First-principles data

## AgSe [F$\bar{4}$3m, No. 216], substitutional Li impurity at the Ag site, substitution level 1/16
PBE results
D(E) averaged from about 0.4 eV below to about 0.4 eV above E$_{F}$: 0.852 states/eV per atom